Simulation summary

1. Cs2AuPO4 (C2/m): r2SCAN energy relative to competing phases 45 meV/atom
2. ordered Ga₂Te₁.₇₅Se₁.₂₅ (No. 1): r2SCAN+rVV10 energy relative to competing phases 14 meV/atom
3. CsPt₁₀As₃ (No. 38): r2SCAN (remark: with spin-orbit coupling) energy relative to competing phases 31 meV/atom
4. ordered GeSe₀.₅S₀.₅ (No. 11): r2SCAN+D4 energy relative to competing phases 24 meV/atom
5. TiSnF₆ (No. 148): r2SCAN (remark: with spin-orbit coupling) energy relative to competing phases 41 meV/atom
6. TiTaN2 (P63/mmc): r2SCAN (remark: with spin-orbit coupling) energy relative to competing phases 71 meV/atom
7. BaRh₂Sb₂ (No. 139): r2SCAN energy relative to competing phases 48 meV/atom, N(E_F) 0.75 per eV per atom
8. Pr4Zn3Si5 (P-6m2): r2SCAN energy relative to competing phases 4 meV/atom, N(E_F) 0.34 per eV per atom
9. K₇GaSbP (No. 12): r2SCAN energy relative to competing phases 92 meV/atom, N(E_F) 0.35 per eV per atom
10. Na₂SnCl₄ (No. 42): r2SCAN+rVV10 energy relative to competing phases 44 meV/atom
11. Hg₂GaCl₅ (No. 13): r2SCAN+rVV10 energy relative to competing phases 12 meV/atom
12. SiO₂ (silicon(IV) oxide) (No. 9): r2SCAN energy relative to competing phases 7 meV/atom
13. LaIrPt2Si (P4mm): r2SCAN energy relative to competing phases 51 meV/atom, N(E_F) 0.17 per eV per atom
14. Ta₂CSe₂ (No. 164): r2SCAN+D4 energy relative to competing phases -64 meV/atom, N(E_F) 0.17 per eV per atom
15. CuBe4CoO6 (R-3m): r2SCAN+U energy relative to competing phases 15 meV/atom
16. Co₃Mn₁₀N₁₃ (No. 12): r2SCAN energy relative to competing phases 50 meV/atom, cohesive energy per atom 4.58 eV per atom, N(E_F) 0.28 per eV per atom
17. HfB₂O₅ (No. 4): r2SCAN energy relative to competing phases 52 meV/atom
18. Sn₇As₆Te (No. 148): r2SCAN (remark: with spin-orbit coupling) energy relative to competing phases 53 meV/atom
19. Cs2W3Mo3Te3Se3 (P-6): r2SCAN+rVV10 energy relative to competing phases 16 meV/atom
20. WPd2 (Immm): r2SCAN (remark: with spin-orbit coupling) energy relative to competing phases 53 meV/atom
21. Na₂CaTa₂Nb₂O₈ (No. 38): r2SCAN energy relative to competing phases 57 meV/atom
22. NH4In8(PH4)I10 (P-4): r2SCAN+rVV10 energy relative to competing phases 54 meV/atom
23. Ru3IrHgSb9Te3 (R3): r2SCAN energy relative to competing phases 7 meV/atom
24. GaIrSe₃ (No. 62): r2SCAN+rVV10 energy relative to competing phases 24 meV/atom
25. Ba3PbTe4 (Pmmm): r2SCAN+rVV10 (remark: with spin-orbit coupling) energy relative to competing phases 31 meV/atom
26. AlSi₈S (No. 164): HSE06+D3 energy relative to competing phases 25 meV/atom
27. Cs₃Al₃OSe₄S (No. 2): r2SCAN energy relative to competing phases 67 meV/atom
28. Sr₅La₁₉Bi₃S₂₉ (No. 1): r2SCAN energy relative to competing phases 35 meV/atom
29. Ca₂Al₃Zr₁₄N₁₉ (No. 156): r2SCAN energy relative to competing phases 26 meV/atom, cohesive energy per atom 6.72 eV per atom, N(E_F) 0.11 per eV per atom
30. BiSc₃Se₆ (No. 12): HSE06 (remark: with spin-orbit coupling) energy relative to competing phases 33 meV/atom
31. K₂Mg₃Te₄ (No. 8): r2SCAN+rVV10 energy relative to competing phases 21 meV/atom
32. Ti₃Nb₄WC₈ (No. 166): r2SCAN energy relative to competing phases 32 meV/atom, N(E_F) 0.31 per eV per atom